At the rev-vdW-DF2 level, AlH3(N(CH3)3) adsorbed on Ir(111) precovered with 2.5 Me-amd per nm² (1.61 nm² cell, Me-amd: N,N'-dimethylacetamidinate) (remark: it may split as it lands) shows a d(Al_ads–Ir_surf), shortest of 2.39 Å, a d(H_ads–Ir_surf), shortest of 1.65 Å, an Al–N bond distance in the adsorbate of 2.01 Å, a longest C–N bond in the adsorbed species of 1.49 Å and a longest Al–H bond in the adsorbed species of 1.94 Å.